Simulation summary

ωB97M-V/SMD//B3LYP-D4 gives the intermediate in the aqueous cleavage of the Ge-Se bond of GeH2(OH)-SeGeH3 (a cluster model of GeSe) by HF (3 further explicit waters, etchant at 1 mol/L, associative path; at this point: adduct) a Ge–Se(leaving group) Wiberg bond index of 0.66, an intrinsic atomic orbital (IAO) charge on the Ge center of 0.98 e, a partial charge on the leaving selenium from intrinsic atomic orbital analysis of -0.59 e and a WBI(Ge–F, new bond) of 0.36.